First-principles data

At the EAM (force field) level, NiCuAl2 (P2/m, no. 10) (biaxially strained by +0.5% in the (001) plane) (remark: doubtful: it relaxed to a cell whose proportions differ from the given one's by over 8%) shows an energy relative to the unstrained cell of 0.363 meV/atom and a mean in-plane stress, positive in tension of 0.816 GPa.
At the LDA level, ordered Hf0.5Zr0.5O2 (P-4m2, no. 115) (biaxially strained by -1.5% in the (001) plane) shows an energy relative to the unstrained cell of 10.15 meV/atom and a mean in-plane stress, positive in tension of -9.911 GPa.
According to PET-OMAD-S (machine-learned potential), ordered AlP0.5Sb0.375As0.125 (R3m, no. 160) (-4.5% biaxial (0001) strain at constant perpendicular cell length) has an energy relative to the unstrained cell of 51.69 meV/atom and a mean in-plane stress, positive in tension of -8.457 GPa.
At the GFN1-xTB (tight binding) level, Al6P5N (P31m, no. 157) (+2.4% biaxial (0001) strain at constant perpendicular cell length) shows an energy relative to the unstrained cell of 11.98 meV/atom and a mean in-plane stress, positive in tension of 3.789 GPa.
At the PBEsol level, Cd2HgTe3 (P3m1, no. 156) (+0.75% shear, axes [1-100] and [11-20]) shows an energy relative to the unstrained cell of 0.047 meV/atom and a shear stress of 0.085 GPa.
According to PBEsol, Pb2ZrTiO6 (Pmm2) (+1% biaxial strain in the (001) plane, other dimensions held) has an energy relative to the unstrained cell of 2.613 meV/atom and a mean in-plane stress, positive in tension of 2.994 GPa.
According to r2SCAN, Cu2ZnSnSe4 (I-42m, no. 121) (biaxially strained by +1% in the (100) plane) has an energy relative to the unstrained cell of 0.988 meV/atom and a mean in-plane stress, positive in tension of 0.691 GPa.
According to r2SCAN, Ta2O5 (Cm, no. 8) (+4.5% shear, axes [100] and [010]) has an energy relative to the unstrained cell of 5.030 meV/atom and a shear stress of 2.751 GPa.
At the r2SCAN level, Hg2ZnTe3 (Imm2, no. 44) (biaxially strained by +1.5% in the (010) plane) shows an energy relative to the unstrained cell of 3.421 meV/atom and a mean in-plane stress, positive in tension of 1.097 GPa.
According to GFN1-xTB (tight binding), In4AlP3As2 (R3m) (-2.4% biaxial strain in the (0001) plane, other dimensions held) has an energy relative to the unstrained cell of 14.42 meV/atom and a mean in-plane stress, positive in tension of -3.956 GPa.
At the r2SCAN level, AlB2N3 (Cmc21, no. 36) (biaxially strained by -0.8% in the (010) plane) shows an energy relative to the unstrained cell of 1.884 meV/atom and a mean in-plane stress, positive in tension of -4.737 GPa.
At the PBE level, Mg4HfSiO8 (C2/m, no. 12) (+2% [010] uniaxial strain, lateral dimensions fixed) shows an energy relative to the unstrained cell of 2.850 meV/atom and a uniaxial stress, positive in tension of 4.494 GPa.